[r2SCAN+U] Li8Co5Fe3O16 (P2/m): energy above the convex hull = 20 meV atom⁻¹
[r2SCAN with HSE06 band edges] tetragonal TiBaO3, barium self-interstitial, in the growth limit that most favours this defect (remark: By its imaginary polar vibration the perfect crystal would distort at 0 K, and these numbers are for the undistorted form): defect formation energy of the +2 charge state for EF at the valence band edge = 2.15 eV, defect formation energy of the +1 charge state for EF at the valence band edge = 5.46 eV, defect formation energy of the 0 charge state for EF at the valence band edge = 8.77 eV
[r2SCAN meta-GGA] Ir2Ta5Ti (P-4m2): magnitude of e²qQ/h at the Ir site = 74.1 MHz, highest NQR transition frequency for Ir = 41.1 MHz
[r2SCAN with HSE06 band edges] ordered Ge0.25Si0.75O2 (P3221), substitutional aluminum impurity at the germanium site, in the growth limit that most favours this defect (remark: further charges may be stable): formation energy ΔEf with the Fermi level at the center of the bandgap = 0.56 eV
[r2SCAN + spin-orbit coupling] Al4Fe5Mn (Pmm2): orbital moment of Mn for a-axis magnetisation = 0.014 μB, orbital magnetic moment of manganese with spins along the b axis = 0.008 μB
[r2SCAN meta-GGA] IrMg3 (P63/mmc), 193Ir Mössbauer spectrum: Mössbauer quadrupole splitting of iridium = -0.53 mm/s, Vzz(Ir) = -3.46 ×10²¹ V/m², EFG asymmetry parameter η at the Ir site = 0.00
[r2SCAN + spin-orbit coupling] monoclinic SiP2O7 (P21/c), p-type conduction (remark: The holes are so heavy that they may hop rather than move in bands, which the calculation assumes): peak thermoelectric power factor per relaxation time at 300 K = 11 ×10¹⁰ W/(m K² s)
[r2SCAN meta-GGA] Ga3Au2Sc3 (Cmcm): Vzz(Au) = 20.4 ×10²¹ V/m², EFG asymmetry parameter η at the Au site = 0.06, magnitude of e²qQ/h at the Au site = 270 MHz, highest NQR transition frequency for Au = 135 MHz
[HSE06 + spin-orbit coupling] Sc2Te3 (P21/m): undoped Seebeck coefficient along the best-conducting direction at 600 K = -2 μV/K
[r2SCAN + spin-orbit coupling] NiIr2 (Cmcm): MAE/V = 0.045 MJ/m³, MCA energy = 0.011 meV per magnetic atom
[r2SCAN with HSE06 band edges] WLu2O6 (P212121), substitutional chlorine impurity at the oxygen site, site at 0.18 0.64 0.82, multiplicity 4, Wyckoff letter a (remark: further charges may be stable): Ec − ε(+/0) = 0.95 eV
[r2SCAN and HSE06] SrYbSi4N7 (P63mc): ε_ion = 9.66, frequency of the highest polar LO mode = 1078 cm^-1
[DD-RSH-CAM] InGeSe (R-3m), germanium vacancy defect: ε(0/−) − Ev = 0.27 eV, Ec − ε(0/−) = 0.67 eV, ε(−/2−) − Ev = 0.53 eV, Ec − ε(−/2−) = 0.41 eV
[r2SCAN+rVV10 with HSE06 band edges] Bi2OS2 (001) covered by Sr3V2O8 (0001): Ev(film) - Ev(substrate) = -0.95 eV, Ec(film) - Ec(substrate) = 3.62 eV
[HSE06 hybrid DFT] Ti2Pr2O5S2 (I4/mmm): intrinsic carrier concentration at 900 K = 5.6e+14 cm^-3
[r2SCAN + spin-orbit coupling] Ru5Ta3B2 (P4/mbm) (remark: The undoped crystal's own electrons and holes change the coefficient by 10 μV/K or more up to 10²¹ per cm³ at 300 K, up to 10²¹ at 600 K and up to 10²¹ at 900 K, and the second set's often at heavier doping and lower temperature too. Those values, of which some even have their sign reversed, hang on the overlap, and on giving electrons and holes the same relaxation time. r2SCAN can close a real gap. HSE06 gives these bands no gap): undoped Seebeck coefficient α at 300 K (scattering rate ∝ DOS) = -8 μV/K
[r2SCAN meta-GGA] InCoTi (Cmcm): mean spins by Hirshfeld partitioning (Co) = 0.85 μB
[r2SCAN meta-GGA] AgLaCa (I4mm): Vzz(Ca) = -0.49 ×10²¹ V/m², magnitude of e²qQ/h at the Ca site = 0.483 MHz, highest NQR transition frequency for Ca = 0.104 MHz, Vzz(La) = -6.27 ×10²¹ V/m²
[r2SCAN meta-GGA] ZnCs3F6 (C2/m): TC = 92 K, mean-field ordering temperature = 120 K, Curie–Weiss temperature = 120 K, width of the magnon spectrum = 129 meV, spin-wave exchange stiffness D = 833 meV Å², Aex = 1.6 pJ/m
[r2SCAN with HSE06 band edges] YOF (P21/c), interstitial Y, in the growth that favours it most (remark: further charges may be stable): defect formation energy of the +1 charge state for EF at the valence band edge = 0.08 eV
[r2SCAN+rVV10] FrHPo (Amm2): visible light transmittance of a 10 nm film = 80 %
[r2SCAN meta-GGA] AlAuPd4 (C2/m): Vzz(Au) = -6.18 ×10²¹ V/m², EFG asymmetry parameter η at the Au site = 0.74, magnitude of e²qQ/h at the Au site = 81.7 MHz, highest NQR transition frequency for Au = 44.5 MHz
[r2SCAN+rVV10] NpLiCs2Cl6 (Fm-3m): formation energy = -2.41 eV per atom
[r2SCAN meta-GGA] Ti5Pt4Au (P4/mmm), 197Au Mössbauer spectrum: Mössbauer quadrupole splitting of gold = -1.89 mm/s, Vzz(Au) = -17.8 ×10²¹ V/m², EFG asymmetry parameter η at the Au site = 0.00
[r2SCAN shifted to the HSE06 gap] LiVSeS (P-3m1): 589 nm absorption coefficient due to k-conserving transitions = 31 per μm
[r2SCAN meta-GGA] AuPt3Sr2As4 (P-4m2): EFG asymmetry parameter η at the Sr site = 0.04, Vzz(Au) = -2.87 ×10²¹ V/m², EFG asymmetry parameter η at the Au site = 0.00
[HSE06 hybrid DFT] PtNa2Se2 (Cmc21), substitutional nitrogen impurity at the selenium site, site at 0 0.05 0.26, multiplicity 4, Wyckoff letter a: ε(0/−) − Ev = 1.47 eV, Ec − ε(0/−) = 0.35 eV
[r2SCAN+rVV10 with HSE06 band edges] hexagonal antiperovskite Ba3SbN (P63/mmc), barium vacancy defect, in the growth limit that most favours this defect: defect formation energy of the +2 charge state for EF at the valence band edge = 1.29 eV
[r2SCAN meta-GGA] KAuI4O12 (C2): Vzz(Au) = 13.8 ×10²¹ V/m², EFG asymmetry parameter η at the Au site = 0.19, magnitude of e²qQ/h at the Au site = 183 MHz, highest NQR transition frequency for Au = 92.1 MHz
[r2SCAN + spin-orbit coupling] CrF3 (P4/mbm): MAE/V = 0.015 MJ/m³, MCA energy = 0.0050 meV per magnetic atom
[r2SCAN+rVV10] KHPo (Pm): visible light transmittance of a 10 nm film = 85 %
[r2SCAN meta-GGA] Ga2PbO4 (Ama2): rms atomic displacement of lead per Cartesian direction at 0 K = 0.036 angstrom, rms atomic displacement of gallium per Cartesian direction at 0 K = 0.039 angstrom, rms atomic displacement of oxygen per Cartesian direction at 0 K = 0.062 angstrom